{"formula": "BaCa3Zn2N2Sb2", "sg": "Pm", "xc": "WC", "excess enthalpy over a mechanical mixture of P21/m Ca2ZnNSb and P21/m Ba2ZnNSb [meV atom⁻¹]": 9.900}